Computed values

Formula & Symmetry & Case & Method & Remark & Quadrupole coupling eQVzz/h of ⁹¹Zr [MHz] & Net spin on the atom (in its Voronoi cell) [electrons] \\
\hline
monoclinic ZrO2 & P21/c & Al on Zr's site next to Cl on O's site, charge +1, spin 1/2, on the O site with 3 Zr at a mean 2.09 Å, about C1 symmetry, nucleus: Zr with 7 O at 2.01 to 2.41 Å, 2.17 Å from the atom with the most spin & r²SCAN on HSE06 geometries & this charge is never the stable one & -31.7 & -0.013 \\